When the gas-phase dissociation Mg(OEt)2 → Mg(OEt) + OEt is calculated with B2GP-PLYP-D3(BJ)//ωB97X-D3(BJ) (remark: not checked against measurements; a structure keeps a stray imaginary mode), the 0 K bond dissociation energy is 4.01 eV. When an unsupported 2-cation-layer Hf0.5Zr0.5O2 (100) slab cleaved from the antipolar Pbca phase (indexed with a = 10.0 Å, b = 5.2 Å, c = 5.1 Å, alternating Hf/Zr layers, no adsorbates) is calculated with r²SCAN on r²SCAN+rVV10 geometries (remark: not checked against measurements), the surface energy γ (mean of both faces) is 1.8 J m⁻², the excess energy over the monoclinic bulk crystal (space group P21/c) is 1553.1 meV per cation, the total energy of the corresponding bulk phase relative to the bulk m-phase (P21/c) is 40.9 meV per cation and the absolute vacuum-level difference between the two surfaces is 0.00 eV. When the reaction Si-CH3 + H2 → Si-H + CH4 of one molecule with one Si-CH3 bond in methyl-terminated OSG (SiCOH) with Me/Si ≈ 0.67 (Si27C18O45H54 cell) (reactant complex at a single typical site: bond length 1.84 Å, Si under attack with 3 O and 1 C neighbors, departing C with 3 H and 1 Si neighbors at 110°, 110° and 111° to the bond) is calculated with r²SCAN+rVV10 (remark: the glass is a bond-switching model), the net atomic charge on the attacked Si (Bader) is 3.15 e, the q_Bader(leaving C) is -0.76 e, the partial charge (Bader) on the attacking H of the molecule is 0.01 e and the net Bader charge on the transferring H is -0.01 e. When an O atom (neighbours Zn at 2.02 Å (which has 4 O), In at 2.15 Å (5 O), In at 2.17 Å (6 O), Zn at 2.23 Å (5 O); 3.23 Å from the defect) at an O vacancy holding one H (charge +1; as H on metal; the missing O was bonded to 2 In and 2 Zn; nearest metals Zn at 1.8 Å, In at 2.1 Å, In at 2.5 Å, Zn at 2.6 Å and In at 3.1 Å) in amorphous In-Ga-Zn oxide (In:Ga:Zn = 3:1:2) is calculated with LAK ΔSCF on r²SCAN geometries (remark: not checked against measurements; a learned potential made the glass; without the cell's charged background, about 0.2 eV higher per unit of positive charge), the oxygen 1s core-level binding energy minus its mean value in the film without defects is -0.14 eV. We ran HSE06 on r²SCAN geometries on an O atom (bonded to 1 In and 3 Zn at 1.95 to 2.32 Å) in In-Zn-O in the amorphous phase (In:Zn at. ratio 1:2) (quenched structure 1, no defects) (remark: such values missed their lab check; a learned potential made the glass) and found that its ¹⁷O quadrupolar coupling constant C_Q is -1.92 MHz. When the Al(OSiH3)⁺ + H + 2e⁻ channel in electron ionization of gaseous AlH(OSiH3) is calculated with PBE0-D3(BJ)//ωB97X-D3(BJ) (remark: not checked against measurements), the thermodynamic energy threshold E_thr at 0 K is 10.29 eV. When a 180° domain wall on the (100) plane of Pca2_1 ZrO2 (tetragonal pattern retained, polar layers in registry, εa = 0% and εb = +1.5% normal to the polar axis) is calculated with PBEsol (remark: not checked against measurements), the EDW is 162.2 mJ/m², the domain-wall migration barrier for a one-step shift of the whole wall, with O staying in its cation tetrahedron is 79.4 mJ/m² and the polarization discontinuity across the wall, O retained in its cation tetrahedron is 103.7 μC/cm². We ran HSE06 (relaxed in HSE06) on the F_O defect in a-In-Zn-O (In/Zn = 1/5) (original O-site coordination: 1 Zn + 2 In at 1.94, 2.09 and 2.25 Å, respectively) (remark: a learned potential made the glass; not checked against measurements; one site in one model; may include the glass's own relaxation; includes a lasting rearrangement of the glass) and found that its (-1/+1) transition level below the conduction band is -1.15 eV. We ran harmonic transition-state theory on rev-vdW-DF2 on the reaction Hf(N(CH3)2)(NH3)* → Hf(HN(CH3)2)(NH2)* on Hf/N-terminated HfN(100) (remark: this method missed its lab check on barriers; the program warned about an electronic state; further bonds break past the saddle) and found that its log₁₀ of the forward rate constant kf (s⁻¹) at 200 °C is 1.1, its log₁₀ of the forward rate constant kf (s⁻¹) at 300 °C is 3.0, its log₁₀ of the forward rate constant kf (s⁻¹) at 400 °C is 4.3 and its log10 kr (s⁻¹) for the reverse reaction at 300 °C is 2.7. We ran r²SCAN-D4/SMD//B3LYP-D4 on the aqueous cleavage of the Si-F bond of Si(OH)3-F by water (3 further explicit waters, in pure water, associative path) (remark: this method missed its lab check; the change with temperature is unreliable) and found that its per-bond log10 TST rate (rate in s⁻¹) in water alone at T = 80 °C is 1.5 and its per-bond log10 TST rate (rate in s⁻¹) in water alone at T = 160 °C is 1.9. We ran HSE06 on r²SCAN geometries on an O atom (bonded to 1 In and 3 Zn; 3.02 Å from the defect) at an O vacancy (charge +2; the missing O was bonded to 1 In, 1 Ga and 2 Zn; nearest metals Zn at 2.1 Å, In at 2.5 Å, Ga at 2.6 Å, Zn at 2.7 Å and Zn at 3.5 Å) in amorphous In-Ga-Zn oxide (In:Ga:Zn = 4:2:3) (remark: such values missed their lab check; a learned potential made the glass; includes a lasting rearrangement of the glass) and found that its ¹⁷O quadrupolar coupling constant C_Q is 2.21 MHz. When the reaction SiCl2(C2H4)⁺(g) → SiCl2⁺(g) + C2H4(g) is calculated with ωB97M-V//ωB97X-D3(BJ) (remark: not checked against measurements), the dissociation energy at 0 K is 1.99 eV. We ran r²SCAN with semicore states on a Zn atom (bonded to 4 O at 1.94 to 2.05 Å) in amorphous InGaZnO4 (quenched structure 1, no defects) (remark: such values missed their lab check; a learned potential made the glass) and found that its ⁶⁷Zn quadrupolar coupling constant C_Q is -17.8 MHz. We ran r²SCAN-D4//ωB97X-D3(BJ) on the gas-phase dissociative electron attachment e⁻ + Ni(NMe2) → Ni + NMe2⁻ (remark: not checked against measurements; the double hybrid and the other functionals disagree; an electronic state is unsure) and found that its thermodynamic energy threshold E_thr at 0 K is 1.95 eV. We ran HSE06 on r²SCAN geometries on a Ga atom (neighbours O at 1.89, 1.99, 2.01 and 2.02 Å; nearest metal Ga at 3.10 Å; 2.43 Å from the defect) with the most spin in its sphere at an O vacancy holding two H (charge +1; as one H on metal and a hydroxyl; the missing O was bonded to 3 Ga; nearest metals Ga at 1.9 Å, Ga at 1.9 Å, Ga at 2.5 Å, Ga at 3.3 Å and Ga at 3.5 Å) in amorphous Ga2O3 (remark: a learned potential made the glass; this form is never the stable one in HSE06) and found that its integrated s spin density within the atom's PAW sphere is 0.201 electrons, its p-projected spin density integrated over the atomic PAW sphere is 0.096 electrons and its d contribution to the atomic spin moment inside the PAW sphere is 0.011 electrons. When an adatom of Pd on free-standing monolayer 1T-PtSe2 is calculated with rev-vdW-DF2, the stable charge state at midgap Fermi level is 0.00 e.